First-principles data

Ba₄CuZn(101) surface in P4/mmm, tetragonal, 11.5 Å film
functional: optB86b-vdW
average DOS within approximately ±0.2 eV of the Fermi level: 1.067 states/eV per atom

C11b Ti₂Pd
functional: r2SCAN
average DOS within approximately ±0.2 eV of the Fermi level: 0.590 states/eV per atom
average Fermi velocity: 4.497 10⁵ m/s

RuRh₂(001) surface in I4/mmm, tetragonal, 5.7 Å film
functional: PBEsol
average DOS within approximately ±0.2 eV of the Fermi level: 1.303 states/eV per atom

NiCu₈Ga₆(101̄1) surface in R3̄, rhombohedral, 11.0 Å film
functional: r2SCAN
average DOS within approximately ±0.2 eV of the Fermi level: 0.335 states/eV per atom